Tricarbonyl(trimethylenemethane)ruthenium adsorbed on a full inhibitor layer of HCOOH (bound by HCOOH + NH2* → CHO2* + NH3; 4.3 per nm²), less one molecule per cell, on amorphous Si3N4 with surface densities of 4.3 NH2 and 4.3 NH per nm² (simulation cell cross-section 1.16 nm²) was studied in r2SCAN+rVV10 (remark: one patch of a glass that a learned potential made; the slab has a lower form), where its shortest distance from the molecule's O to the surface's H equals 2.30 Å, its height of the precursor's Ru above the undisturbed layer's top heavy atom equals 1.3 Å and its net Bader charge of the adsorbed molecule equals 0.00 e.
Bis(acetylacetonato)dicarbonylruthenium adsorbed on a full inhibitor layer of bis(dimethylamino)dimethylsilane (bound by SiMe2(NMe2)2 + H* → SiC4H12N* + C2H7N; 2.1 per nm²), less one molecule per cell, on non-crystalline SiO2 with 4.1 surface OH groups per square nanometer (simulation cell cross-section 1.45 nm²) was studied in r2SCAN+rVV10 (remark: one patch of a glass that a learned potential made; the reference layer relaxed to a lower form; the slab has a lower form), where its shortest distance from the molecule's O to the surface's H equals 1.67 Å, its height of the precursor's Ru above the undisturbed layer's top heavy atom equals 0.2 Å and its net Bader charge of the adsorbed molecule equals 0.02 e.